| Crystal | Space group | System | measured | Functional | Remark | Result |
|---|---|---|---|---|---|---|
| CaMnSnO4 | Pnma | - | - | r²SCAN+U | - | calculated Kane energy at the minimum direct band gap 0.04 eV; calculated offset of the absorption edge above Eg 0.80 eV; birefringence at 589 nm 0.071; real refractive index (589 nm) 2.10 |
| intermetallic Mo₃Al₈ | C2/m | - | - | DFT (r2SCAN) | - | formation energy from the elements -0.37 eV/atom |
| L10-ordered MnGa | - | - | - | r²SCAN+rVV10 | - | formation energy from the elements -0.26 eV/atom |
| ordered Cd₀.₂₅Zn₀.₇₅Te | P-43m | - | - | strained cells' stresses (r²SCAN+rVV10) | - | input longitudinal modulus for the AMSET calculation 77 GPa |
| Zn₃SbI₂Cl | Pm | - | - | hybrid DFT (HSE06) | - | calculated energy band gap 1.57 eV |
| thallium niobium oxide Tl₃NbO₄ | P6₃ | - | - | r²SCANh | - | ε∞ 3.81; lowest zone-center optical phonon frequency 23 cm⁻¹; highest zone-centre vibrational frequency including the LO shift 828 cm⁻¹ |
| Mo3Al2Si4 | C222 | - | - | DFT (r2SCAN) | - | line resistivity at 8 nm linewidth and 300 K (square cross-section, r2SCAN) 46.3 micro-ohm cm |
| SrBi3O6 | R-3 | - | - | DFT (PBEsol) | - | mass density 8.16 g/cc; signed distance to the hull of all other phases (positive above) 96 meV per atom; DOS at EF 0.26 per eV per atom |
| AsSeS | P2₁/c | element: S | - | the Bethe-Salpeter equation for an X-ray absorption spectrum (on r²SCAN's bands) | - | σ_abs at the first S K-edge XAS peak (BSE) 0.40 Mb |
| Ba₃GeO₅ | I4/mcm | - | - | r²SCAN0 | - | net spin moment 0.00 μB per atom |
| bismuth zinc oxyborate | Pba2 | - | - | hybrid DFT (HSE06) | - | net spin moment 0.00 μB per atom |
| vanadium pentoxide | P4/n | - | - | HSEsol | - | net spin moment 0.00 μB per atom |
| CuBe2GaS4 | I-42m | - | - | a fit to the RPA's screening (on r²SCAN's bands) | - | range-separation parameter μ 1.31 Å⁻¹ |
| defect chalcopyrite cadmium gallium selenide | I-4 | - | - | derived from AMSET without the carriers' screening of phonons (r²SCAN's bands fitted to HSE06's, with spin-orbit coupling), and from the phonons' Boltzmann equation (r²SCAN+rVV10) | - | peak p-type ZT at 600 K with the lattice thermal conductivity scaled from 300 K 0.216 |
| barium dititanate | Pnma | - | - | r²SCANh | - | formation energy from the elements -3.43 eV/atom |
| BeGaON | Pca2₁ | - | - | r²SCAN, harmonic | - | lowest zone-centre optical mode frequency calculated with r2SCAN (negative if imaginary) 172 cm⁻¹; r2SCAN frequency of the highest-lying Γ phonon before the LO-TO correction 870 cm⁻¹; softest cell-doubling zone-boundary phonon in r2SCAN (imaginary frequencies given as negative) 100 cm⁻¹; r2SCAN most negative phonon frequency (0 if no imaginary modes) 0 cm⁻¹; maximum phonon frequency (r2SCAN) 976 cm⁻¹; r2SCAN phonon frequency averaged over all modes 496 cm⁻¹ |
| silver sulfide | Cmcm | - | Ag2S (α, acanthite, P21/c): band gap 0.9 eV (300 K, direct) | HSEsol | - | calculated energy band gap 1.95 eV |
| ordered Cd₀.₁₂₅Zn₀.₈₇₅Se | F-43m | - | - | hybrid DFT (HSE06) | - | atomic volume 23.9 Å³/atom |
| Ruddlesden–Popper bilayer strontium ruthenate | I4/mmm | - | - | DFT (r2SCAN) | - | formation energy from the elements -2.23 eV/atom |
| BaAgTeF | P4/nmm | - | - | hybrid DFT (HSE06) | - | calculated min. direct gap 2.52 eV |
| yttrium gold silicide Y₂AuSi₃ | Fddd | - | - | DFT (r2SCAN) | - | bulk modulus 109 GPa |
| S-MgCuAl₂ | - | - | - | r²SCAN, with independent particles | - | optical constant k of the film at 365 nm 4.23; film refractive index at 365 nm 1.42 |
| silver tin telluride Ag₃SnTe₄ | I-42m | - | - | Boltzmann equation in r²SCAN+rVV10 | without scattering by electrons; metallic, and in good metals electrons carry most of the heat; the lattice part leaves out scattering by electrons, so may be too high | electronic thermal conductivity at 300 K from the Wiedemann–Franz law (PBEsol+SOC) 12.00 W m⁻¹ K⁻¹; lattice thermal conductivity anisotropy ratio κ_max/κ_min at 300 K (BTE, r2SCAN) 1.22; smallest eigenvalue of the κL tensor at 300 K (r2SCAN-BTE) 1.33 W m⁻¹ K⁻¹; average lattice thermal conductivity at 300 K (r2SCAN+rVV10) 1.42 W m⁻¹ K⁻¹ |
| Al₅As₃S₃ | Pmm2 | - | - | HSEsol | - | ε∞ 6.03; lowest zone-center optical phonon frequency 62 cm⁻¹; highest zone-centre vibrational frequency including the LO shift 557 cm⁻¹ |